First-principles data

Ni3Ge in Pmmn; PBEsol; atomic volume 11.0 Å³ per atom
MgAu2ZnAl(11-20) in P3m1, 4.4 Å thick layer; LDA (remark: doubtful: it includes the strain energy of another functional's geometry); surface energy 1.22 J/m^2
In2Al5P4As3 in R3m, neutral As vacancy (site 3 of 3), 42-atom cell; HSE06; computed highest occupied to lowest unoccupied eigenvalue gap 0.000 eV; largest on-site spin moment 0.153 μ_B
Ni5As in C2/m, (110) surface, 4.1 Å film; LDA; mean density of states in a window of roughly ±0.2 eV centred on EF 1.970 states/eV per atom
La6PtZn5 in Cmmm, (100) surface, 7.8 Å film; r2SCAN; work function 3.09 eV
monoclinic ZrO2 in P21/c, Mo substituting for Zr, 1 in 8; mBEEF (remark: doubtful: it includes the strain energy of another functional's geometry); substitution energy 5.84 eV
BaY3Ru(0 0 1) in Pmma, 19.9 Å thick layer; HISS; work function 2.74 eV
CuGe2As3 in Cm, Se substituting for As (next to 2 Cu and 2 Ge), 1 in 15; r2SCAN; mean density of states in a window of roughly ±0.4 eV centred on EF 0.173 states/eV per atom
ordered Hg0.5Zn0.5Te(1 0 0) in Pmn2_1, 8.9 Å thick layer; PBEsol; ionization potential 5.05 eV
Fe3Co5 in R-3m, Ga substituting for Co (next to 8 Co), 1 in 20; r2SCAN; lattice parameter a 4.006 Å; c-axis lattice parameter 19.64 Å; average distance from the impurity site to the 8 nearest atoms 2.492 Å; relative change in volume per atom 0.732 %
α-Sn in Fd-3m, Mo_Sn center, 1 out of 32; PBEsol; mean density of states in a window of roughly ±0.4 eV centred on EF 0.193 states/eV per atom; net spin magnetic moment per cell 1.967 μ_B; largest on-site spin moment 1.551 μ_B
CaOBr, Cl_Br center in a sheet, 1 out of 8; HSE06 (remark: doubtful); ionization potential 8.23 eV
Ti4SnC2Se in P-6m2; r2SCAN+D3(BJ)-ATM+SOC; mean density of states in a window of roughly ±0.4 eV centred on EF 0.419 states/eV per atom
Ca3Mg3In8 in C2/m; GAM; mean density of states in a window of roughly ±0.4 eV centred on EF 0.418 states/eV per atom
CoAgAl2(10-10) in P-3m1, 9.8 Å thick layer; PBEsol+SOC; mean density of states in a window of roughly ±0.2 eV centred on EF 0.548 states/eV per atom; largest on-site spin moment 0.775 μ_B; largest single-atom μ_orb (magnitude) 0.060 μ_B
PtNi5Al6 in Pmmm, neutral Pt_Al center (next to 6 Al, 6 Ni and 2 Pt), 24 atoms/cell; r2SCAN; mean density of states in a window of roughly ±0.4 eV centred on EF 0.455 states/eV per atom